DFT results

crystal  case  functional  remark  onset of the O K-edge absorption (where the cross-section reaches 0.25 Mb) [eV]  centroid of the O K-edge absorption (over 528 to 548 eV) [eV]  peak energy of the O K-edge absorption (1st of 3 peaks) [eV]  peak energy of the O K-edge absorption (2nd of 3 peaks) [eV]  peak energy of the O K-edge absorption (3rd of 3 peaks) [eV]
amorphous InGaZnO4 with a low mass density of 4.75 g cm⁻³  O atom (neighbours Ga at 1.86 Å (which has 4 O), Ga at 1.87 Å (4 O), In at 2.17 Å (5 O); 2.55 Å from the defect) at an O vacancy (charge +2; the missing O was bonded to 3 In and 1 Ga; nearest metals In at 2.0 Å, In at 2.2 Å, Ga at 2.4 Å, In at 2.8 Å and Zn at 3.6 Å), convolved with a 1 eV broadening function, energies calibrated on the observed peak of ZnO  r2SCAN with half a core hole  such values missed their lab check; a learned potential made the glass; includes a lasting rearrangement of the glass  532.38  538.90  534.8  537.8  543.5